Computed values

Compound	Space group	System	Functional	Remark	Result
lanthanum iron aluminum oxide (La2FeAlO6)	C2/m, monoclinic	nitrogen on the oxygen site (5-fold site), 4.17% N	DFT-PBEsol	doubtful	net spin magnetisation per cell 19 μ_B; highest spin moment of any atom 3.532 μ_B
hafnium tin oxide (HfSnO4)	P-421m, tetragonal	gallium on the tin site, 1 in 4	RS-DDH	doubtful	net spin magnetisation per cell 1 μ_B
Zr2Hf3S6Se4	P3m1, trigonal	neutral missing hafnium atom (next to 6 Se), 45-atom cell	rVV10	doubtful: the moment doesn't fit the electron count, so bands are partly filled on this k-mesh	net spin magnetisation per cell 1.72 μ_B; highest spin moment of any atom 0.212 μ_B
PdGeSe3	C2/m, monoclinic	antimony on the selenium site (site 1 of 3), 1 in 18	DFT-PBEsol	doubtful	net spin magnetisation per cell 0.000 μ_B; highest spin moment of any atom 0.000 μ_B
NaCaClBr2	Cmcm	Te substituting for Br, 1 in 12	DFT-r2SCAN	-	net spin magnetisation per cell 1 μ_B; highest spin moment of any atom 0.631 μ_B
GaSr2BaO4F	I4/mcm, tetragonal	cadmium on the gallium site, 1 in 4	DFT-PBEsol	-	net spin magnetisation per cell 1 μ_B; highest spin moment of any atom 0.179 μ_B
CsGeBiBr6	P312, trigonal	tellurium on the bromine site, 1 in 18	EV93	-	net spin magnetisation per cell 0.999 μ_B; highest spin moment of any atom 0.413 μ_B
I	C2, monoclinic	neutral lattice vacancy (site 1 of 4), 24-atom cell	r²SCAN+D3(BJ)	-	net spin magnetisation per cell 1 μ_B; highest spin moment of any atom 0.154 μ_B
cesium cerium sulfide (CsCeS2)	R-3m, rhombohedral	selenium on the sulfur site, 1 in 14	DFT-PBEsol	-	net spin magnetisation per cell 7 μ_B; highest spin moment of any atom 0.905 μ_B
zirconium tin sulfide (Zr2Sn3S10)	P-3m1, trigonal	bismuth on the tin site (site 2 of 2), 1 in 9	rVV10	doubtful	net spin magnetisation per cell 0.087 μ_B; highest spin moment of any atom 0.009 μ_B
tantalum vanadium oxide (TaVO5)	Pnma, orthorhombic	carbon on the oxygen site (site 3 of 4), 1 in 20	DFT-PBEsol	-	net spin magnetisation per cell 2 μ_B
Ag5InF8	I-4	neutral F interstitial, 28-atom cell	DFT-PBEsol	-	net spin magnetisation per cell 0.961 μ_B; highest spin moment of any atom 0.263 μ_B
SbSI	C2/m, monoclinic	tellurium on the iodine site, 1 in 12	r²SCAN+D3(BJ)	-	net spin magnetisation per cell 1 μ_B; highest spin moment of any atom 0.497 μ_B
Ti2Si3C5	I-4m2, tetragonal	tantalum on the titanium site, 1 in 10	DFT-PBEsol	doubtful	net spin magnetisation per cell 0.105 μ_B; highest spin moment of any atom 0.005 μ_B
wolframite-type MoMgO4	-	zirconium on the molybdenum site, 25% Zr	WC	-	net spin magnetisation per cell 2 μ_B; highest spin moment of any atom 0.693 μ_B
β-FeLiPO4	-	gallium on the iron site, 1 in 4	DFT-PBEsol	-	net spin magnetisation per cell 11.03 μ_B; highest spin moment of any atom 3.339 μ_B